Computed values

r²SCAN predicts that MnWFeB$_2$ (space group Cmmm) (remark: doubtful: it includes the strain energy of another functional's geometry) has a mixing energy relative to Mn$_2$FeB$_2$ and W$_2$FeB$_2$ in the P4/mbm structure of 60.99 meV/atom.